DFT results

crystal & space group & case & method & result \\
\hline
Mg-Nb-Ru-Ga compound MgNbRuGa & F-43m & recoil-free γ-ray resonance absorption by ruthenium-99 & r2SCAN & Ru isomer shift relative to Ru metal -0.18 mm/s; quadrupole coupling eQV_zz at the Ru site 0.00 mm/s \\
BaSb2Se4 & Cc & - & r2SCAN+rVV10 & E_hull 80 meV/atom; atomization energy per atom 3.52 eV atom⁻¹; density ρ 5.53 g/cm³; formation energy with SOC -0.858 eV atom⁻¹ \\
Ca2Mg3Zn3Ge3 (calcium magnesium zinc germanide) & P-62m & - & r2SCAN & plasma energy 2.77 eV; rms electron group velocity at E_F 5.10 ×10⁵ m/s; product of electrical resistivity ρ and carrier mean free path λ 34.8 ×10⁻¹⁶ Ω m²; lowest plasma frequency ω_p 2.14 eV; max. plasma freq. 3.74 eV; resistivity × MFP along the best axis 20.4 ×10⁻¹⁶ Ω m² \\
Y-Ni-Pt compound Y4Ni3Pt & Pm & - & r2SCAN & width of the photon-energy range with hyperbolic dispersion 0.00 eV; average interband ε₂ between 800 and 2500 nm 38 \\
Ba3CrO9Sb2 & P-3m1 & - & HSE06 & magnitude of the largest Cr magnetic moment within atomic spheres 2.69 μ_B \\
Rh-Pt-Bi compound Rh3PtBi4 & P2/m & - & r2SCAN & second-order elastic constant C11 210 GPa; second-order elastic constant C12 90.6 GPa; second-order elastic constant C13 90.9 GPa; second-order elastic constant C22 164 GPa; second-order elastic constant C23 105 GPa; second-order elastic constant C33 165 GPa \\
BrCdClO2Pb2 & Cm & - & r2SCAN+rVV10 & in-plane m_e* 0.37 m₀; density-of-states mass of conduction electrons 0.86 m₀; electron effective density of states (Nc) at 300 K 2e+19 per cm³; energy difference between the first and second conduction bands 0.56 eV; effective mass (holes) 1.4 m₀; in-plane hole mass 1.3 m₀ \\
Nd4PdO7 & P-1 & - & r2SCAN & bulk modulus divided by modulus of rigidity 2.38; longitudinal acoustic velocity 5.45 km/s; sound velocity v_T (shear mode) 2.83 km/s; mean sound speed 3.16 km/s; T_Debye 382 K; κ_ph,min 1.0 W/(m K) \\